{"formula": "Ni5Zn2As", "sg": "No. 139", "case": "(1 0 0) facet, 5.4 Å slab", "xc": "GGA-PBEsol", "work function [eV]": 4.79}